With r2SCAN on PBEsol geometries, we obtain for randomly placed Cl atoms on Co sites in CoSi2 (space group Fm-3m) (5.8 per 100 lattice sites, or 17% of the Co sites) (remark: many defects may have changed form on relaxing; not fully relaxed) an approximate Co share of the projected DOS at the Fermi level of 67 %, an approximate Si share of the projected DOS at the Fermi level of 30 % and an approximate Cl share of the projected DOS at the Fermi level of 3 %.